According to rev-vdW-DF2//r2SCAN+rVV10, the reaction Ru(tmm)(CO)3 → Ru(tmm)(CO)2* + CO* (Ru(tmm)(CO)3 = tricarbonyl(trimethylenemethane)ruthenium) at a full inhibitor layer of butylsilane (bound by SiH3(nBu) → SiC4H11* + ½ H2; 5.6 per nm²), less one molecule per cell, on bare TiN(100) slab (1.78 nm² cell) (remark: not checked against measurements; an unconfirmed saddle) has a transition-state energy (relative to the separated reactants) of 1.49 eV, an activation barrier (from the adsorbed state) of 1.95 eV and a shift of the transition-state energy by the inhibitor (inhibited less uninhibited surface, each at its best site) of 1.78 eV.

At the rev-vdW-DF2//r2SCAN+rVV10 level, the reaction Ru(acac)3 → Ru(acac)2* + acac* (Ru(acac)3 = tris(acetylacetonato)ruthenium) on bare W(110) (1.48 nm² cell) (remark: r2SCAN+rVV10 missed its lab check on barriers; a higher saddle may lie on the way; a lower path may exist; a structure isn't fully relaxed) shows a transition-state energy (relative to the separated reactants) of -5.55 eV.

At the rev-vdW-DF2//r2SCAN+rVV10 level, the reaction O-[C3H9Si]* + Ru(EtCp)2 → O-Ru(EtCp)* + [C3H9Si]EtCp (Ru(EtCp)2 = bis(ethylcyclopentadienyl)ruthenium) at a full inhibitor layer of (dimethylamino)trimethylsilane (bound by SiMe3(NMe2) + H* → SiC3H9* + C2H7N; 3.1 per nm²) on monoclinic HfO2(-111) hydroxylated to 2.3 OH/nm² at terminal sites and 2.3 OH/nm² at bridging sites (1.31 nm² cell) (remark: not checked against measurements; from a constrained structure, not a true saddle) shows a transition-state energy (relative to the separated reactants) of 5.45 eV.

At the rev-vdW-DF2//r2SCAN+rVV10 level, the reaction O-H* + HfCl4 → O-HfCl3* + HCl at a full inhibitor layer of (dimethylamino)dimethyl(octyl)silane (bound by SiMe2(nOct)(NMe2) + H* → SiC10H23* + C2H7N; 2.8 per nm²) on amorphous SiO2 surface with an OH density of 4.1 nm⁻² (1.45 nm² cell) (remark: not checked against measurements; one patch of a glass that a learned potential made; the slab has a lower form) shows a transition-state energy (relative to the separated reactants) of 1.93 eV, an activation barrier (from the adsorbed state) of 2.50 eV, a shift of the transition-state energy by the inhibitor (inhibited less uninhibited surface, each at its best site) of 2.40 eV, a reaction energy (from the separated reactants to the adsorbed products) of 1.84 eV and a reaction energy (from the separated reactants to the separated products) of 1.28 eV.

At the optB88-vdW//r2SCAN+rVV10 level, the reaction [C4H9S]* + Ru(C6H6)(chd) → [C4H9S]Ru(C6H6)* + chd (Ru(C6H6)(chd) = (benzene)(1,3-cyclohexadiene)ruthenium) at a full inhibitor layer of butanethiol (bound by BuSH → C4H9S* + ½ H2; 6.1 per nm²) on bare Cu(111) slab (1.48 nm² cell) (remark: not checked against measurements; from a constrained structure, not a true saddle) shows a transition-state energy (relative to the separated reactants) of 7.47 eV and an activation barrier (from the adsorbed state) of 8.00 eV.

At the rev-vdW-DF2//r2SCAN+rVV10 level, the reaction [C4H9S]* + AlH3(NMe3) → H* + [C4H9S]AlH2(NMe3) (AlH3(NMe3) = trihydrido(trimethylamine)aluminium) at a full inhibitor layer of butanethiol (bound by BuSH → C4H9S* + ½ H2; 5.7 per nm²) on bare Ru(0001) (1.57 nm² cell) (remark: not checked against measurements; from a constrained structure, not a true saddle; other bonds change too; the top may be a constrained point on the way into the layer) shows a transition-state energy (relative to the separated reactants) of 2.23 eV.